DFT results

formula, symmetry, system, functional, remark, result
Al31Bi2Sb15As16, P1, -, HSEsol, -, average volume per atom 25.8 Å^3/atom
Co3GaGe2, P6/mmm, -, DFT-r2SCAN, -, average volume per atom 13.7 Å^3/atom
ZrWC2, R-3m, -, DFT-r2SCAN, -, E_form -0.47 eV/atom
Ba2SrO2(O2), P4/nmm, -, DFT-r2SCAN, without LO-TO splitting, highest phonon wavenumber at q = 0 (without LO–TO splitting) 936 cm⁻¹
(001) Cr3Ru2HgGe surface, P4/nmm, -, DFT-r2SCAN, -, surface energy per unit area 0.84 J m⁻²
Au2ScInO4, P-3m1, -, DFT-HSE06, -, theoretical bandgap energy 1.43 eV
HfGe2O6, Pbcn, -, DFT-r2SCAN, -, E_form -2.46 eV/atom
BaSc2O, P-4m2, -, DFT-r2SCAN, -, ρ 3.42 g/cm³; signed distance to the hull of all other phases (positive above) 89 meV/atom; cohesive energy 4.75 eV/atom; total density of states (TDOS) at EF 0.55 per eV per atom
sodium metabismuthate, R3c, -, r2SCANh, -, total magnetic moment per atom 0.00 μB/atom
Ge11Si6, Imm2, -, DFT-HSE06, -, theoretical bandgap energy 1.47 eV
K2Sr3Ti4O11F2, I4/mmm, -, the RPA on formation and cohesion (on r2SCAN's orbitals), from hcp Ti, random-phase-approximation (RPA) formation energy -3.28 eV/atom
Au4HgSb12, Im-3, slab: large, RPBE, -, adsorption energy of OH calculated with the RPBE functional 0.27 eV; adsorption energy of OOH calculated with the RPBE functional 3.68 eV; difference in adsorption energies ΔΔE_ads(OH − OOH) at the RPBE level -3.41 eV
K2In(HF2)Se2, C2221, -, r2SCAN+rVV10, -, theoretical bandgap energy 1.81 eV
Hf2Zr4Ru5Pt2, P4/m, -, DFT-r2SCAN, -, average volume per atom 17.4 Å^3/atom
Y2MgRh2, P4/mbm, -, DFT-PBEsol, -, shear modulus of elasticity 30 GPa; E-modulus 81 GPa
Cs4PtSn9, I4mm, -, DFT-PBEsol, -, average volume per atom 42.9 Å^3/atom